- ThPt2 (001) (I4/mmm): r2SCAN electron work function 3.6 eV
- Li2CdSnS4 (Pmn21), temperature: 300, mass of: Li, mass: 63.5: Boltzmann equation in the hybrid HSE06, with Li's mass set to 63.5 wave-like tunneling fraction of κ_L at room temperature from the HSE06 Boltzmann transport equation with one element's atomic mass altered 2.59 %, four-phonon scattering fraction for heat-carrying phonons at room temperature (BTE, HSE06, one element's mass changed) 12.8 %, MFP above which phonons carry half of the heat at room temperature (HSE06 Boltzmann transport, mass of one element altered) 121.5 nm, a-axis lattice thermal conductivity at room temperature (BTE, HSE06, atomic mass of one element modified) 6.19 W/(m·K), HSE06 phonon thermal conductivity in the b direction at room temperature from Boltzmann transport theory with one element's mass artificially altered 3.57 W/(m·K), c-axis κ_L at room temperature (HSE06, phonon BTE, one element's mass modified) 5.62 W/(m·K)
- BaCu3O4 (Cmmm): r²SCAN+U compression modulus 88 GPa
- Ba3Ga2As4 (Pnma): HSEsol, of the electrons alone, at long wavelengths Δn 0.171, refraction index 3.076
- Pr4N3 (01-15) (R-3m): r2SCAN electron work function 2.6 eV
- Sm3NiSi2 (Pnma), wavelength: 633, thickness: 10: PBEsol volume-normalized absorption cross-section of a small spherical particle in water, averaged over λ = 400–700 nm 17.2 μm² per μm³, volume-normalized absorption cross-section of a small spherical particle in water, averaged over λ = 700–1350 nm 5.4 μm² per μm³, mean interband contribution to Im ε between 800 and 2500 nm 32.6
- Hg2SiF5 (Cm), (11-2) surface: r²SCAN+rVV10 surface energy per unit area 0.3 J m-2
- YPd4 (Imma): r2SCAN resistivity ρ at 300 K 15 μΩ-cm
- MgBeSi2As4 (I-4): HSE06 magnetic moment per atom 0.0 Bohr magnetons per atom
- Li3SbO4 (P2/c): r²SCAN+rVV10 compression modulus 101 GPa
- SrBAsO5 (P31): Boltzmann equation in r²SCAN coherence fraction κ_C/(κ_P + κ_C) at room temperature from r2SCAN BTE calculations 18.90 %, r2SCAN Boltzmann-transport lattice thermal conductivity anisotropy (highest/lowest direction) at room temperature 1.94, lattice thermal conductivity along the least conductive direction at room temperature (r2SCAN) 1.86 W/(m·K), mean relative spectral width of the phonon modes at room temperature from Boltzmann transport theory at the r²SCAN level 2.61 %, average lattice thermal conductivity at room temperature from the Boltzmann transport equation with r2SCAN 2.44 W/(m·K)
- MgTiMoSe4 (Cm): r2SCAN shear modulus 38 GPa, elastic modulus 98 GPa
- La2BiTe (R-3m): r²SCAN+rVV10 lowest plasma energy ħω_p over all polarisations 3.68 eV, ratio of the second-largest to the largest principal plasma energy 0.93, solar-weighted absorptance of a planar surface 62 %, daylight transmittance at a film thickness of 10 nm 48 %, negative of the ratio of the real to the imaginary part of the permittivity at 1064 nm 0.00, optical reflectance for 1064 nm light 15 %
- ordered Sc0.25Al0.75N (Amm2): r²SCAN with independent particles and HSE06's gap, at long wavelengths zero-frequency birefringence at the independent-particle level 0.021, static refractive index in the independent-particle approximation 2.16
- Rb2GeS3 (C2/m), temperature: 300: Boltzmann equation in PET-OMAD, on a structure that the potential relaxed and DFT didn't mean frequency-normalised phonon linewidth at room temperature from MLIP-based Boltzmann transport 9.17 %
- Pd3Te2 (Cmcm): r2SCAN magnetic moment per atom 0.0 Bohr magnetons per atom
- ordered Sn0.25Ge0.75Te (10-14) (R3m): r²SCAN+rVV10 surface energy per unit area 0.3 J m-2
- Ba3Ag3Zn (100) (C2/m): r2SCAN electron work function 2.4 eV
- Sc12MgCo5 (Immm): r2SCAN shear modulus 28 GPa, elastic modulus 73 GPa
- Bi(N3)3 (P-1): r²SCANh computed direct gap E_g^dir 3.35 eV, computed energy gap including spin-orbit interaction 2.76 eV, mass density 3.91 g/cm^3, energy relative to competing phases 645 meV atom⁻¹
- Ba4Zr3S10 (I4/mmm): r²SCAN+rVV10 mass density 4.27 g/cm^3, energy relative to competing phases 13 meV atom⁻¹, atomisation energy per atom 5.57 eV atom⁻¹
- Cu6Zn3Sn3Se4S8 (Cm), temperature: 300, mass of: S, mass: 97.0: Boltzmann equation in r²SCAN, with S's mass set to 97 Tr(κ_ph)/3 at room temperature from the phonon Boltzmann equation at the r2SCAN level, with one atomic species assigned a different mass 6.18 W/(m·K), lattice thermal conductivity along the most conductive direction at room temperature (BTE, r2SCAN, atomic mass of one element changed) 6.52 W/(m·K), lattice thermal conductivity along the least conductive direction at room temperature (BTE, r2SCAN, one element's atomic mass modified) 5.60 W/(m·K), r2SCAN-BTE phonon thermal conductivity anisotropy factor (highest/lowest direction) at room temperature after changing the atomic mass of one element 1.16, isotopically pure average lattice thermal conductivity at room temperature (r2SCAN, BTE, one element's mass changed) 6.24 W/(m·K), mean relative phonon linewidth at room temperature (BTE, r2SCAN, one element's mass changed) 2.07 %
- Ba3In2O5F2 (I4/mmm): r2SCAN compression modulus 97 GPa
- CuSi2P3 (Cc): r2SCAN shear modulus 66 GPa, elastic modulus 164 GPa